First-principles data

Crystal, Symmetry, Theory, Bulk modulus K [GPa]
monoclinic AsF, "P2_1/m, monoclinic", r2SCAN+rVV10, 24
GdPdAgIn, F-43m, r²SCAN, 95
gamma-SrRh2As2, -, r2SCAN+rVV10, 89
rhombohedral KNa(NO3)2, "R-3, rhombohedral", r2SCAN+rVV10, 28